DFT results

Calculations on ZnInGaTe4 in I-4 with PBEsol yield a cell volume per atom of 31.1 Å3/atom.

With PET-MAD-S 1.6 (machine-learned potential), we obtain for GaAl2PAs2 in #119 a cell volume per atom of 22.1 Å3/atom.